compound & case & theory & remark & Bader charge on Hf in the ground state [e] & Bader atomic charge q(Hf) in the core-hole final state, hole charge counted [e] & extra electrons in the adsorbate's Bader volumes with the core hole relative to the ground state (overestimate of charge transfer) \\
\hline
dehydrated amorphous SiO2 with strained, exposed Si sites and 1.4 free OH/nm² & Hf atom (in F2Hf; bonded to 2 F, and to 3 O of the surface) of reacted HfF4 (split into F2Hf (on O) and 2 × F (on Si)), coverage 0.69 per nm² & r2SCAN on r2SCAN+rVV10 geometries & one small patch, and a learned potential made the glass; the surface is metastable, as it has a lower form; other products may be lower & 2.68 & 2.90 & 0.49 \\